First-principles data

Sr5Nb4O15 [P-3c1], neutral vacancy on the oxygen sublattice, in the oxygen-rich limit by HSE06 => defect formation energy 6.0 eV